crystal	system	method	remark	apparent activation barrier, referenced to the gas-phase reactant [eV]
reaction (CH3)2NNH2* → N(CH3)2* + NH2* on Ru(0001) precovered with 1.9 (EtCp) per nm²	1.59 nm² of surface per periodic cell	optB88-vdW//rev-vdW-DF2	the same calculation in rev-vdW-DF2 missed its lab check on clean surfaces' barriers; any barrier to entering the layer is left out	-1.02